According to ωB97M-V//ωB97X-D3(BJ), gaseous Ti(OMe)4(SMe2) (name: (dimethyl sulfide)tetramethoxotitanium) has an energy of the relaxed cation relative to the cation at the neutral geometry of -1.06 eV.
According to ωB97M-V//ωB97X-D3(BJ), gaseous Mg(iPr)2 (name: diisopropylmagnesium) has an energy of the relaxed cation relative to the cation at the neutral geometry of -0.43 eV.
At the ωB97M-V//ωB97X-D3(BJ) level, gaseous Co(CO)2(NO)(NCMe) (name: (acetonitrile)dicarbonyl(nitrosyl)cobalt) (remark: spin-contaminated) shows an energy of the relaxed cation relative to the cation at the neutral geometry of -0.51 eV.
At the ωB97M-V//ωB97X-D3(BJ) level, gaseous YEt2(NH2) (name: amidodiethylyttrium) shows an energy change on relaxation and rearrangement of the cation after vertical ionization of -0.81 eV.